r²SCAN gives C5 Ge3 Pb2 Si6 [P3m1] (remark: doubtful: it includes the strain energy of another functional's geometry) a formation energy of 0.4 eV per atom.
PET-OMat-S (machine-learned potential) gives In4As3P [P-43m] (+1.6% biaxial strain in the (001) plane) a lowest optical phonon at the zone centre (negative if imaginary) of 55.47 cm⁻¹.
LDA+SOC predicts that orthorhombic germanium monosulfide has an electron effective mass of 0.25 electron masses.
GGA-PBEsol predicts that NiSb [Fm-3m] has a density of states within about 0.2 eV of the Fermi level of 0.664 states/eV per atom, a mean Fermi velocity of 8.443 10⁵ m/s and an energy relative to the P63/mmc structure of 318.9 meV/atom.
GW (G0W0 from PBE) gives silver nitrate [R3m] a calculated smallest direct gap of 4.439 eV.
PBE+D3(BJ) predicts that Mo3 S6 Se2 Ta1 [P3m1] (-3% (0001) biaxial strain) has a density of states within about 0.4 eV of the Fermi level of 0.191 states/eV per atom, an energy relative to the unstrained cell of 28.74 meV/atom and a mean in-plane stress, positive in tension of -8.672 GPa.
GGA-PBE predicts that ScB5N6 [P3m1] has an electron effective mass of 1.93 electron masses.
LDA predicts that Hf1 Nb1 S8 Sn2 [Cm] has a calculated band gap of 0.0 eV.
rigid-ion Morse (force field) predicts that Ge1 Mg2 O6 Ti1 [R3] (-3% (0001) biaxial strain) has a volume of 10 Å³ per atom.
Experiment gives BAs (F-43m) a band gap of 1.82 eV (zincblende). GW (G0W0 from PBE) predicts that cubic boron arsenide [F-43m] has a calculated band gap of 1.9 eV.
PET-MAD-S 1.6 (machine-learned potential) gives Al6 Pd1 Zn1 [Pmmm] (under uniaxial strain of -3% in the [100] direction) an energy relative to the unstrained cell of 4.432 meV/atom and a uniaxial stress, positive in tension of -3.391 GPa.
GGA-PBE predicts that Cs2 Ge1 I6 [Fm-3m] (lattice parameters set to Cs2SnI6 values) (remark: doubtful) has an elastic constant C11 of 5.38 GPa, an elastic constant C12 of 6.73 GPa and an elastic constant C44 of 3.00 GPa.